AlGa3As4 (space group #6), -1% (001) biaxial strain | DFT-PBEsol | strain-induced change in total energy: 2.447 meV atom⁻¹ | mean in-plane stress σ∥ (positive = tensile): -1.698 GPa
Al3Ga3N2P4 (space group #8), +0.8% (010) biaxial strain | DFT (LDA) | strain-induced change in total energy: 1.395 meV atom⁻¹ | mean in-plane stress σ∥ (positive = tensile): 1.768 GPa